{"formula": "CdPtAgAu5 intermetallic", "sg": "Immm, no. 71", "xc": "r²SCAN", "average nearest-neighbor distance around Cd (CN = 12) [Å]": 2.907}
{"formula": "MgCd2Ir9 intermetallic", "sg": "Imm2, no. 44", "xc": "r²SCAN", "average nearest-neighbor distance around Cd (CN = 12) [Å]": 2.781}